First-principles data

[r2SCAN+U] Cr3Ti(PO4)6 (P1): bulk elastic modulus = 60 GPa
[r²SCAN] Co2PdSe4 (#227): bulk elastic modulus = 107 GPa
[r²SCAN] La3FeInS7 (P63): bulk elastic modulus = 55 GPa
[r²SCAN] Y2Zr3Ni2 (#12): bulk elastic modulus = 77 GPa
[r²SCAN] W2Fe3Si (#194): bulk elastic modulus = 237 GPa
[r²SCAN] DyRh3Si2 (#191): bulk elastic modulus = 193 GPa
[r2SCAN+rVV10] La5As4Te (#12): bulk elastic modulus = 70 GPa
[r²SCAN] La3Al4Ge2 (C2/m): bulk elastic modulus = 72 GPa